DFT results

Q: What does HSE06 with spin–orbit coupling give for holes in ordered GaAs0.75P0.25 (P-43m, #215)?
A: The highest power factor over relaxation time (with a coefficient of at least 100 microvolt per K, 300 K) is 6.4 ×10¹⁰ W/(m K² s) and the highest power factor over relaxation time (with a coefficient of at least 100 microvolt per K, 600 K) is 29 ×10¹⁰ W/(m K² s).

Task: estimate the r2SCAN with spin–orbit coupling result for electrons in BiOSe (I4/mmm, #139) (remark: The undoped crystal's own electrons and holes change the coefficient by 10 μV/K or more up to 10¹⁸ per cm³ at 600 K and up to 10¹⁹ at 900 K, and the second set's often at heavier doping and lower temperature too. Those values hang on the gap, and on giving electrons and holes the same relaxation time. r2SCAN usually makes a gap too narrow. HSE06 gives these bands a gap of 0.86 eV).
Answer: highest power factor over relaxation time (300 K) 13 ×10¹⁰ W/(m K² s), highest power factor over relaxation time (600 K) 34 ×10¹⁰ W/(m K² s) and highest power factor over relaxation time (900 K) 57 ×10¹⁰ W/(m K² s)